Calculated properties

Within r2SCAN, polar orthorhombic (Pca21) ZrO2 with Ba on 3.12% of the cation sites and Nb on 6.25% of the cation sites (stress-free, one quasi-random Zr29Nb2BaO64 cell) (remark: not checked against measurements) is found to have an ε_∞ (mean) of 5.11.